Calculations on the band of the O-H stretch of weakly hydrogen-bonded OH bonded to Ga and W (one mode per cell) at the reacting site before the step O-WF5* + H2O → O-WF4(OH)* + HF (earlier: WF6 binds at O-H and loses F as HF) on amorphous InGaZnO4 with 6.9 OH per nm² (1.2 nm² cell) with rev-vdW-DF2 (remark: such values missed their lab check in r2SCAN+rVV10; one small patch, and a learned potential made the glass) yield a band position (harmonic approximation) of 3521 cm⁻¹. Calculations on the (H_i + Ga_Al) complex in α-Al2O3 (net spin 0 μB at charge +1 and 1 μB at charge 0, in a metastable form at charge 0) with DD-r²SCAN (remark: one charge is never the lowest (negative U); such values missed their lab check) yield an E_rel (q = +1, from the q = 0 geometry) of 2.09 eV, a Huang–Rhys factor in charge state +1, starting from the geometry of charge state 0 of 35, an effective harmonic phonon energy of the q = +1 potential energy curve in the +1/0 configuration coordinate diagram of 54 meV, an effective harmonic phonon energy of the q = 0 potential energy curve in the +1/0 configuration coordinate diagram of 50 meV and an emission FWHM at 0 K for hole capture in charge state 0 of 0.77 eV. Calculations on the reaction Ca-O + HF → Ca-F + H-O of one molecule with one Ca-O bond in CaMgSi2O6 in non-crystalline form (lowest found in a search over such bonds) with r²SCAN on r²SCAN+rVV10 geometries (remark: the same calculation in r2SCAN+rVV10 missed its lab check on reaction energies; a learned potential made the glass; the search is unsure in glasses with a metal) yield a ΔE_r with respect to the isolated gas molecule and the empty glass host (exothermic if < 0) of -1.71 eV. With transition-state theory with Eckart tunneling on PW6B95-D3(BJ)//ωB97X-D3(BJ), we obtain for the vapor-phase ligand metathesis of MoOCl3 with Zn(C2H5)2 giving MoO(C2H5)Cl2 and Zn(C2H5)Cl (remark: not checked against measurements; a lower saddle may exist; overstated, as the saddle lies below the reactants) a log10 rate constant (cm3 molecule-1 s-1, 100 °C, high-P limit) of -13.6, a log10 rate constant (cm3 molecule-1 s-1, 200 °C, high-P limit) of -14.2, a log10 rate constant (cm3 molecule-1 s-1, 300 °C, high-P limit) of -14.5 and a log10 rate constant (cm3 molecule-1 s-1, 400 °C, high-P limit) of -14.8.